Simulation summary

Rb₂TeO₂F₄, (110) slab, about 10 Å thick ({10-10} on the underlying hexagonal axes) by DFT (PBEsol) → conduction band minimum below the vacuum level 2.7 eV
trimanganese tetraoxide (I4₁/a, tetragonal), neutral O monovacancy, 28-atom cell, O-rich by AM05 (remark: doubtful: it includes the strain energy of another functional's geometry) → formation energy E_f 4.3 eV
Ta₃W₂N₅ (P6̄m2, hexagonal), neutral N monovacancy (site 1 of 3), 40-atom cell by DFT (r2SCAN) → mean outward relaxation of the nearest neighbours around the defect -0.023 Å, largest displacement of a host atom 0.045 Å
Ta2CoAl3 (P63/mmc), (10-10) surface, 4.4 Å film by DFT (PBEsol) → DOS within ~0.2 eV of EF 0.865 states/eV per atom, spin polarization ratio near the Fermi energy 5.92 %, max. atomic spin moment ms 0.485 Bohr magnetons
ScAuAg, (100) slab, about 9 Å thick by DFT (r2SCAN) → DOS within ~0.2 eV of EF 0.528 states/eV per atom
HfNi₂ZnAl₄ (I4/mmm, tetragonal), Ta at the Hf position, 1 in 4 by GAM (remark: doubtful: it includes the strain energy of another functional's geometry) → energy of substitution 0.3 eV
Ca₆Ge₂O (P2₁/c, monoclinic), neutral interstitial N, 36-atom cell by DFT (r2SCAN) (remark: doubtful) → net magnetic moment of the simulation cell (spin only) 1 Bohr magnetons
W₂Co₃CuNi₂ (C2, monoclinic) by DFT (r2SCAN) → mean atomic volume 12 Å^3/atom
(112̄0)-oriented RbMgCrBr₆ surface (P312, trigonal), 13.3 Å film by HISS → calculated energy gap 3.0 eV
MgAuCu₂ (P4/mmm, tetragonal), neutral Mg-on-Au antisite, 32-atom cell by DFT (PBEsol) → DOS within ~0.4 eV of EF 0.308 states/eV per atom
HfRh₂Ga (P4/mmm, tetragonal) by DFT (PBEsol) → DOS within ~0.4 eV of EF 0.474 states/eV per atom
ordered BeCu₂Sn₀.₅Ge₀.₅S₄ (C2, monoclinic) by PET-MAD-S 1.6 (machine-learned potential) → mean atomic volume 18 Å^3/atom
NiAs-type PtSn (P6₃/mmc, hexagonal), Ti at the Pt position, 1 in 16 by vdW-DF2 (remark: doubtful: it includes the strain energy of another functional's geometry) → energy of substitution 0.5 eV
(1 0 1)-oriented Ag₄Cu surface (P4/mmm, tetragonal), 8.4 Å film by DFT (LDA) (remark: doubtful: it includes the strain energy of another functional's geometry) → surface energy γ 1.4 J/m²
(0001)-oriented MnFe₂Ni₂ surface (R3̄m, rhombohedral), 8.0 Å film by r2SCAN+rVV10 → WF 4.6 eV
HfNiGe₂ (P4/nmm, tetragonal) by DFT (PBEsol) → C33 199.2 GPa, C44 97.17 GPa, isotropic Poisson ratio (VRH) 0.269, speed of sound (longitudinal, polycrystalline) 4.838 km s⁻¹, isotropic aggregate VS 2.722 km s⁻¹, Debye temperature (elastic) 361.8 K